Simulation summary

## alpha-cristobalite SiO2 (101) surface, single silanol coverage 4.9 /nm², reaction O-SiH2I* + NH3 → O-SiH2(NH2)* + HI (co-reactant's ligand exchange; following O-H* + SiH2I2 → O-SiH2I* + HI; the grafted Si is bonded to one O of the surface), slab model with a 1.63 nm² lateral cell
RPBE//r2SCAN+rVV10 results
remark: r2SCAN+rVV10 missed its lab check on barriers; a lower path may exist; the saddle covers only part of the step
forward reaction barrier from the adsorbed state: 0.72 eV
energy of the transition state above the separated reactants: 0.39 eV
reverse barrier from an intermediate: 0.63 eV
overall kinetic barrier for reaction and desorption (largest cumulative climb between any state and a later one): 0.72 eV

## clean Si(001)-(2×1), reaction C2H4(g) → C2H4* (addition to dangling bonds; one C atom bonds to each site) at the two atoms of one dimer (bare Ge and bare Ge), slab model with a 2.36 nm² lateral cell
r2SCAN+rVV10 results
remark: this method missed its lab check on barriers
forward reaction barrier from the adsorbed state: 0.29 eV
energy of the transition state above the separated reactants: -0.54 eV
reverse barrier height Eb,rev: 0.92 eV

## amorphous HfO2 with 6.7 OH per nm², reaction O-H* + AlCl3 → O-AlCl2* + HCl (first ligand exchange), 1.19 nm² cell
HSE06-D3(BJ)//r2SCAN+rVV10 results
remark: r2SCAN+rVV10 missed its lab check on barriers; a higher saddle may lie on the way; a more strongly bound state lies off this path; one patch of a glass that a learned potential made
forward reaction barrier from the adsorbed state: 0.86 eV
overall kinetic barrier for reaction and desorption (largest cumulative climb between any state and a later one): 1.09 eV

## otherwise H-covered Si(001)-(2×1) with an in-plane strain of +1.5%, reaction Cl* + H* → HCl(g) (recombinative desorption) with one atom from each of two neighbouring top atoms that aren't dimerised (SiH-Cl and SiH-H), slab model with a 2.44 nm² lateral cell
ωB97M-V//r2SCAN+rVV10 results
remark: r2SCAN+rVV10 missed its lab check on barriers; a lower path may exist
activation energy: 2.41 eV
reverse activation energy from the adsorbed products: 1.50 eV